Formula; Theory; Spacing [Å]
Sb(0001)/CaWO4(001); r2SCAN+rVV10; 2.77
Ni(001)/zinc blende-type SiC(110); r2SCAN+rVV10; 1.72
Ti(0001)/MoN(10−11); r2SCAN+rVV10; 1.42
Au(001) on Nb2O5(111) (B-type pentoxide structure); r2SCAN+rVV10; 2.06
Y(0001)/MoN(10−11); r2SCAN+rVV10; 1.74
Cd(0001)/Li3PO4(110); r2SCAN+rVV10; 2.80
Sn(100)/SrHfO3(001); r2SCAN+rVV10; 2.09
RuAl(110)/NaCl(001); r2SCAN+rVV10; 2.84
Ag(111)/Li3PO4(010); r2SCAN+rVV10; 2.72
Ce(111)/Sr-terminated SrHfO3(101); r2SCAN+rVV10; 2.87
Sn(100)/BaO(001); r2SCAN+rVV10; 2.82
Sb(0001)/HfGeO4(001); r2SCAN+rVV10; 2.82